Simulation summary

- LaRhIr (Imma, #74): PBEsol + spin-orbit coupling plasma energy 2.5 eV, root mean square Fermi speed 0.29 ×10⁶ m/s, states of both spins at Fermi level 0.52 per eV per atom, electron phonon coupling lambda 0.35, transport electron phonon coupling 0.37, phonon energy below which half of the transport coupling lies 12 meV
- Pd2Sn (Pnma): PBEsol + spin-orbit coupling plasma energy 4.7 eV, root mean square Fermi speed 0.60 ×10⁶ m/s, coupling weighted logarithmic mean phonon energy 9.0 meV, coupling weighted root mean square phonon energy 12 meV, lambda times mean square phonon energy 50 meV², phonon energy below which half of lambda lies 9.4 meV